First-principles data

[HSE06] GeS2F12 [Pnnm]: computed smallest direct gap = 7.25 eV, computed band gap with SOC = 7.23 eV
[HSE06] rhombohedral barium hexafluoroplumbate [R-3m, #166]: computed smallest direct gap = 5.32 eV, computed band gap with SOC = 5.35 eV, computed SOC-corrected minimum direct gap = 5.35 eV
[HSE06] tetragonal MgCdSe2 [P-4m2, #115]: computed smallest direct gap = 2.49 eV, computed band gap with SOC = 2.36 eV, computed SOC-corrected minimum direct gap = 2.36 eV
[HSE06] monoclinic Pr3RuI3 [P21/m, #11] (remark: 4f levels left out): computed smallest direct gap = 0.38 eV
[HSE06] beta-gold monoselenide [C2/m, #12]: computed smallest direct gap = 1.33 eV, computed band gap with SOC = 0.14 eV, computed SOC-corrected minimum direct gap = 1.34 eV [experimental value: band gap 0.6 eV (α, bulk)]
[r2SCAN+rVV10] triclinic Bi2Te7Cl8 [P-1, #2]: computed smallest direct gap = 0.72 eV, computed band gap with SOC = 0.65 eV
[HSE06] ScTaO4 [Pnc2]: computed smallest direct gap = 5.27 eV, computed band gap with SOC = 5.26 eV, computed SOC-corrected minimum direct gap = 5.26 eV
[HSE06] monoclinic Sn(BF4)I [C2/m, #12]: computed smallest direct gap = 4.26 eV, computed band gap with SOC = 3.87 eV, computed SOC-corrected minimum direct gap = 4.05 eV
[HSE06] monoclinic Na2Yb2B2TeO10 [P21/c, #14]: computed smallest direct gap = 4.86 eV
[HSE06] monoclinic LaMoO4 [C2/c, #15]: computed smallest direct gap = 1.45 eV
[HSE06] monoclinic TlAlP2S7 [C2, #5]: computed smallest direct gap = 3.40 eV, computed band gap with SOC = 3.12 eV, computed SOC-corrected minimum direct gap = 3.33 eV
[r2SCAN+U] triclinic K2Np3O8(TeO3)2 [P-1, #2]: computed smallest direct gap = 1.84 eV, computed band gap with SOC = 1.46 eV